Computed values

Ni5GeAs in P4/mmm was studied in BEEF-vdW, where its DOS within ~0.2 eV of EF equals 0.637 states/eV per atom.
RbCsPtC2 in P3m1 was studied in HSE, where its calculated lowest direct band-gap energy E_dir equals 1.950 eV.
Within PET-MAD-S 1.6 (machine-learned potential), Ag3HF2 in P-3m1 is found to have an elastic tensor component C44 of 7.23 GPa, a Poisson's ratio νH in the Hill approximation of 0.451, a longitudinal sound velocity vl (polycrystalline) of 3.365 km s⁻¹, a vt (polycrystal) of 1.009 km s⁻¹ and a Debye temperature from elastic constants of 146.5 K.
Within r2SCAN+D3(BJ), Sb4Se4ICl3 in Cm is found to have an average distance from Cl to its 3 nearest neighbors of 2.883 Å and an average distance from I to its 3 nearest neighbors of 3.166 Å.
Within DFT-LDA, Nb2P3 in P-6m2 (remark: doubtful: it includes the strain energy of another functional's geometry) is found to have an enthalpy of formation of -0.78 eV per atom.
Within r²SCAN, SnZnCuAgTe4 in I-4 is found to have an average volume per atom of 30.4 Å3/atom.
Within GGA-PBEsol, trinickel silicide in I4/mmm is found to have a DOS within ~0.2 eV of EF of 0.645 states/eV per atom, a ⟨vF⟩ of 3.586 10⁵ m/s, an isotropically averaged Drude plasma energy of 5.235 eV, an unscreened plasma energy in the basal plane of 4.321 eV, a c-axis Drude plasma frequency of 6.699 eV and a direction-averaged ρλ of 8.517 10⁻¹⁶ Ω m².
Pt2PdSrO6 in Cmmm (+4.5% biaxial strain in the (100) plane) was studied in r²SCAN, where its DOS within ~0.2 eV of EF equals 0.251 states/eV per atom, its E(ε) − E(0) equals 45.52 meV per atom and its mean biaxial stress (tension positive) equals 12.16 GPa.
TiTa2ZrSi2 in Cm was studied in r2SCAN+SOC, where its DOS within ~0.2 eV of EF equals 0.565 states/eV per atom.
Rh3BaB2 in P6/mmm (-2% biaxial strain in the (0001) plane) was studied in HSE, where its calculated energy band gap equals 0.00 eV.
Within r²SCAN, CuZrGeSi in P4/nmm is found to have a bulk resistivity at room temperature of 22.1 μΩ·cm.
Within GAM, CsInW2O8 in P-3m1 (-3% biaxial strain in the (10-10) plane, other dimensions held) is found to have an orientationally averaged electronic relative permittivity εr,∞ of 2.847 and a directionally averaged long-wavelength refractive index of 1.687.
Zn2RuY3 in P4/mmm was studied in vdW-DF3-opt2, where its DOS within ~0.2 eV of EF equals 0.845 states/eV per atom.
Ba4N2FBr in R-3m was studied in GGA-PBEsol, where its harmonic average of the effective mass of holes over crystal directions equals 2.357 mₑ, its GH equals 21.52 GPa, its Young's modulus (Voigt–Reuss–Hill average) equals 56.14 GPa, its elastic tensor component C11 equals 78.58 GPa and its elastic tensor component C12 equals 32.79 GPa.
Within HSE, stannite Cu2ZnSiTe4 in I-42m (at 1.5 GPa) is found to have a calculated lowest direct band-gap energy E_dir of 1.233 eV. In the lab, Cu2ZnSiTe4 (stannite, I-42m) at ambient pressure shows a band gap of 1.47 eV (300 K, direct).
PbCa2Cl6 in C2/m was studied in DFT-LDA, where its enthalpy of formation equals -2.18 eV per atom.
Ga2AlP2As in Imm2 was studied in LMBJ, where its harmonic average of the effective mass of holes over crystal directions equals 0.339 mₑ.
ZrNb2Pt in P42/mmc was studied in vdW-DF, where its DOS within ~0.2 eV of EF equals 0.772 states/eV per atom.
Within PET-OMat-S (machine-learned potential), NiLaY2 in P4mm is found to have an elastic tensor component C44 of 15.14 GPa, a Poisson's ratio νH in the Hill approximation of 0.340, a longitudinal sound velocity vl (polycrystalline) of 3.345 km s⁻¹, a vt (polycrystal) of 1.646 km s⁻¹ and a Debye temperature from elastic constants of 182.5 K.
Within GGA-PBEsol, SnPb2S2Te in P-3m1 is found to have a GH of 30.72 GPa, a Young's modulus (Voigt–Reuss–Hill average) of 77.33 GPa, an elastic tensor component C11 of 92.75 GPa, an elastic tensor component C12 of 27.44 GPa, an elastic tensor component C13 of 41.30 GPa and an elastic tensor component C33 of 75.26 GPa.
zinc-blende lithium fluoride was studied in SCAN+rVV10, where its calculated energy band gap equals 8.71 eV. Experimentally, LiF (rock-salt, Fm-3m) has a band gap of 14.0 eV (approximate).
Zn2Au3Mo in P4/mmm was studied in r²SCAN, where its DOS within ~0.2 eV of EF equals 0.412 states/eV per atom, its isotropically averaged Drude plasma energy equals 6.291 eV, its unscreened plasma energy in the basal plane equals 7.019 eV, its c-axis Drude plasma frequency equals 4.493 eV, its direction-averaged ρλ equals 10.27 10⁻¹⁶ Ω m² and its basal-plane ρλ equals 8.368 10⁻¹⁶ Ω m².
Ca4SeSF4 in C2/m was studied in GGA-PBEsol (remark: doubtful), where its harmonic average of the effective mass of holes over crystal directions equals 0.984 mₑ.
Within HSE, Sb2Te5 in Fdd2 is found to have an enthalpy of formation of -0.03 eV per atom.
Ag2SrSe2 in P-3m1 was studied in GGA-PBEsol, where its enthalpy of formation equals -0.86 eV per atom.
Within r²SCAN, CdBePo2 in Pmn2_1 is found to have a calculated energy band gap of 0.61 eV.
ScZrRuCo in P4mm (-2.4% biaxial strain in the (100) plane) was studied in optPBE-vdW, where its calculated energy band gap equals 0.00 eV.
Within CAM-B3LYP, SnSi3 in Cm is found to have an average volume per atom of 23.3 Å3/atom.
Within r²SCAN, AlTa3C in Cmcm (on the lattice of Ta3GaC) is found to have a DOS within ~0.2 eV of EF of 0.362 states/eV per atom.
Within r²SCAN, Li2NaRbS2 in P4mm is found to have an average volume per atom of 21.9 Å3/atom.
Ga2Tl2S3Se in R3m was studied in r2SCAN+D3(BJ), where its average volume per atom equals 25.3 Å3/atom.
KCuSe in Cmcm (on the lattice of KCuS) was studied in N12, where its orientationally averaged electronic relative permittivity εr,∞ equals 3.887 and its directionally averaged long-wavelength refractive index equals 1.972.